{"formula": "W2S3Te", "sg": "Imm2", "case": "+1.6% biaxial strain in the (010) plane", "xc": "MACE-MPA-0+D3(BJ) (machine-learned potential)", "strain energy [meV per atom]": 6.758, "average in-plane stress (σxx + σyy)/2 (tensile > 0) [GPa]": 3.402}
{"formula": "pyrochlore Lu2Zr2O7", "xc": "PBEsol", "bulk modulus B [GPa]": 182}